DFT results

## MnPt2Al, (110) film, about 12 Å thick, with In for the outermost Al
BEEF-vdW results
N(E) within ~0.2 eV of E_F: 0.399 states/eV per atom
electron spin polarization in an energy window around E_F: -11.28 %
largest on-site spin moment: 4.067 μ_B

## Ti2NbCN2 (100) [I4mm, tetragonal], film 7.6 angstroms in thickness
PET-OMat-S (machine-learned potential) results
specific surface energy: 2.7 J/m²

## K2AuAgO4 [Amm2], (010) surface, 8.6 Å film
DFT-r2SCAN results
E_vac − E_CBM: 3.3 eV

## Mg-Rh-Ag compound Mg4Rh2Ag3 [P-3m1, trigonal]
DFT-PBEsol results
remark: without LO-TO splitting
highest phonon wavenumber at q = 0 (without LO–TO splitting): 299 cm-1

## ZrPt2Se5Te [Cm, monoclinic], atomically thin sheet, 2-layer-thick film
TASK results
remark: doubtful
valence band maximum below the vacuum level: 5.1 eV

## Cd4Zn4Se7Te [Pm, monoclinic], Au replacing Zn (site 4 of 4), substituted fraction x = 1/8
DFT-r2SCAN results
remark: doubtful: the moment doesn't fit the electron count, so bands are partly filled on this k-mesh
total spin magnetic moment of the cell: 0.716 μ_B
largest on-site spin moment: 0.156 μ_B

## sodium indium phosphide (NaInP) [C2/m, monoclinic], Pb replacing P, substituted fraction x = 1/12
DFT-PBEsol results
calculated energy of the lowest unoccupied state relative to the highest occupied state: 0.000 eV

## strontium yttrium oxide (SrY2O4) [Cmcm, orthorhombic], Na replacing Sr, substituted fraction x = 1/4
DFT-r2SCAN results
substitution energy E_sub: 4.9 eV

## Ir-In-Al compound Ir3InAl2 [P4/mmm, tetragonal]
DFT-PBEsol results
N(E) within ~0.2 eV of E_F: 0.288 states/eV per atom
Voigt–Reuss–Hill shear modulus: 96.82 GPa
VRH Young's modulus: 254.0 GPa
elastic stiffness coefficient c11: 378.9 GPa
elastic stiffness coefficient c12: 123.4 GPa
elastic stiffness coefficient c13: 179.6 GPa

## SrCa3Zn2 [P4/mmm], (110) surface, 10.5 Å film
DFT-PBEsol results
specific surface energy: 0.6 J/m²

## 3R-LaCuO2, Cr replacing Cu, substituted fraction x = 1/8
DFT-HSE06 results
calculated widest gap in the density of states around E_F: 2.091 eV
calculated energy of the lowest unoccupied state relative to the highest occupied state: 2.091 eV
total spin magnetic moment of the cell: 5 μ_B

## Nb-Rh compound NbRh8 [I4/mmm, tetragonal], (001) slab, film 7.6 angstroms in thickness
MACE-MPA-0 (machine-learned potential) results
specific surface energy: 2.4 J/m²